Calculated properties

With r2SCAN-D4//ωB97X-D3(BJ), we obtain for the gas-phase dissociative ionization e⁻ + Ga(C5Me5) → Ga + C5Me5⁺ + 2 e⁻ (remark: not checked against measurements) an E_th (thermochemical, 0 K) of 9.88 eV.

With r2SCAN-D4//ωB97X-D3(BJ), we obtain for the gas-phase dissociative electron attachment e⁻ + Mo(NtBu)2Me → Mo(NtBu)2⁻ + CH3 (remark: not checked against measurements) an E_th (thermochemical, 0 K) of 1.55 eV.

With PBE0-D3(BJ)//ωB97X-D3(BJ), we obtain for the gas-phase dissociative electron attachment e⁻ + GaMe(NCO) → GaMe + NCO⁻ (remark: not checked against measurements) an E_th (thermochemical, 0 K) of -0.45 eV.

With B2GP-PLYP-D3(BJ)//ωB97X-D3(BJ), we obtain for the gas-phase DEA pathway of Ir(O₂CH)₃ with Ir(O₂CH)₂⁻ as the ionic fragment and O₂CH as the neutral fragment (remark: not checked against measurements; a ground state's spin is unsure) an E_th (thermochemical, 0 K) of 1.91 eV.

With ωB97M-V//ωB97X-D3(BJ), we obtain for the electron-attachment-induced cleavage of vapor-phase ZrCl₂Br into neutral ZrCl₂ and the atomic bromine anion (remark: not checked against measurements) an E_th (thermochemical, 0 K) of 1.28 eV.

With PBE0-D3(BJ)//ωB97X-D3(BJ), we obtain for the gas-phase dissociative electron attachment e⁻ + MoOCl(OiPr) → MoO(OiPr)⁻ + Cl (remark: not checked against measurements) an E_th (thermochemical, 0 K) of 3.54 eV.

With B2GP-PLYP-D3(BJ)//ωB97X-D3(BJ), we obtain for the gas-phase dissociative electron attachment e⁻ + GeMe3(OPh) → GeMe2(OPh)⁻ + CH3 (remark: not checked against measurements) an E_th (thermochemical, 0 K) of 1.42 eV.

With PBE0-D3(BJ)//ωB97X-D3(BJ), we obtain for the gas-phase dissociative electron attachment e⁻ + AsOI2 → AsOI + I⁻ (remark: not checked against measurements) an E_th (thermochemical, 0 K) of -2.32 eV.

Calculations on the gas-phase dissociative electron attachment e⁻ + SnCl2(OH) → SnCl(OH) + Cl⁻ with ωB97M-V//ωB97X-D3(BJ) (remark: not checked against measurements) yield an E_th (thermochemical, 0 K) of -1.82 eV.

Calculations on the gas-phase dissociative electron attachment e⁻ + Mo(NtBu)Me2 → MoMe2⁻ + NtBu with B2GP-PLYP-D3(BJ)//ωB97X-D3(BJ) (remark: not checked against measurements; a ground state's spin is unsure) yield an E_th (thermochemical, 0 K) of 4.32 eV.

With B2GP-PLYP-D3(BJ)//ωB97X-D3(BJ), we obtain for the gas-phase dissociative ionization e⁻ + Ta(O)Me3 → Ta(O)Me2⁺ + CH3 + 2 e⁻ (remark: not checked against measurements) an E_th (thermochemical, 0 K) of 10.67 eV.

Calculations on the OsOCl⁺ + O + 2e⁻ channel in electron ionization of gaseous OsO₂Cl with PBE0-D3(BJ)//ωB97X-D3(BJ) (remark: not checked against measurements; a ground state's spin is unsure) yield an E_th (thermochemical, 0 K) of 15.18 eV.

With B2GP-PLYP-D3(BJ)//ωB97X-D3(BJ), we obtain for the electron-attachment-induced cleavage of vapor-phase AlH₂I into neutral AlHI and the atomic hydrogen anion (remark: not checked against measurements) an E_th (thermochemical, 0 K) of 2.88 eV.

Calculations on the gas-phase dissociative electron attachment e⁻ + MgH(NMe2) → Mg(NMe2) + H⁻ with PBE0-D3(BJ)//ωB97X-D3(BJ) (remark: not checked against measurements) yield an E_th (thermochemical, 0 K) of 2.19 eV.

Calculations on the HfI₂⁺ + O + 2e⁻ channel in electron ionization of gaseous HfOI₂ with ωB97M-V//ωB97X-D3(BJ) (remark: not checked against measurements) yield an E_th (thermochemical, 0 K) of 14.75 eV.

With ωB97M-V//ωB97X-D3(BJ), we obtain for gas-phase negative ion formation via e⁻ + InH₃(C₂H₄) → InH₂(C₂H₄)⁻ + H (remark: not checked against measurements) an E_th (thermochemical, 0 K) of 1.96 eV.

Calculations on gas-phase negative ion formation via e⁻ + SiFClBrI → SiFBrI⁻ + Cl with PBE0-D3(BJ)//ωB97X-D3(BJ) (remark: not checked against measurements) yield an E_th (thermochemical, 0 K) of 1.56 eV.

With B2GP-PLYP-D3(BJ)//ωB97X-D3(BJ), we obtain for the formation of the NF₃⁺/O⁻ ion pair in electron collisions with free F₃NO molecules (remark: not checked against measurements) an E_th (thermochemical, 0 K) of 13.98 eV.

With ωB97M-V//ωB97X-D3(BJ), we obtain for the gas-phase dissociative ionization e⁻ + GaMe2(OMe) → GaMe(OMe) + CH3⁺ + 2 e⁻ (remark: not checked against measurements) an E_th (thermochemical, 0 K) of 12.93 eV.

Calculations on the electron-attachment-induced cleavage of vapor-phase WO₂H into neutral W(O)H and the atomic oxygen anion with PBE0-D3(BJ)//ωB97X-D3(BJ) (remark: not checked against measurements) yield an E_th (thermochemical, 0 K) of 5.80 eV.

With ωB97M-V//ωB97X-D3(BJ), we obtain for the gas-phase dissociative ionization e⁻ + RuCpCl(CO) → RuCl(CO)⁺ + Cp + 2 e⁻ (remark: not checked against measurements) an E_th (thermochemical, 0 K) of 12.48 eV.

With CCSD(T)//ωB97X-D3(BJ), we obtain for gas-phase CO⁺ formation via e⁻ + RuI(CO) → RuI + CO⁺ + 2e⁻ (remark: not checked against measurements; a ground state's spin is unsure) an E_th (thermochemical, 0 K) of 15.87 eV.

Calculations on the gas-phase dissociative ionization e⁻ + GaMe3(AsH3) → GaMe3⁺ + AsH3 + 2 e⁻ with r2SCAN-D4//ωB97X-D3(BJ) (remark: not checked against measurements) yield an E_th (thermochemical, 0 K) of 8.60 eV.

With ωB97M-V//ωB97X-D3(BJ), we obtain for the gas-phase dissociative electron attachment e⁻ + LaCl3(NH3) → LaCl2(NH3)⁻ + Cl (remark: not checked against measurements) an E_th (thermochemical, 0 K) of 4.79 eV.